{"compound": "bare SnO₂(110) in the rutile structure", "system": "ordered monolayer of the phosphonic acid C11H26NO3P (R-PO(OH)2 → RPO3H* + H*, R = 11-aminoundecyl, H* on a surface anion), 3.11 molecules per nm², 2 per cell", "method": "rev-vdW-DF2", "remark": "this kind of calculation missed its lab check; sensitive to the slab's thickness; a proton has passed between the heads, so the equation gives their average form", "monolayer thickness (top atom of the uncoated surface to top atom of the molecules, excluding H) [Å]": 10.0}